mBEEF gives zinc-blende BeS (F-43m, cubic) (-1% biaxial strain in the (110) plane) a strain energy per atom of 2.247 meV atom⁻¹ and an avg. in-plane stress (+ = tension) of -2.382 GPa.

PET-MAD-S 1.6 (machine-learned potential) predicts that In3GaN4 (I-42m, tetragonal) (+3% biaxial strain in the (001) plane) has a strain energy per atom of 11.76 meV atom⁻¹ and an avg. in-plane stress (+ = tension) of 4.212 GPa.

PBEsol gives Ag2GeS3 (Cc, monoclinic) (+1% biaxial strain in the (010) plane, other dimensions held) a strain energy per atom of 1.713 meV atom⁻¹ and an avg. in-plane stress (+ = tension) of 1.253 GPa.

rev-vdW-DF2 gives Bi2S2Te (C2/m, monoclinic) (-0.75% uniaxial strain along [100]) a strain energy per atom of 0.274 meV atom⁻¹ and a uniaxial stress (+ tensile, − compressive) of -0.406 GPa.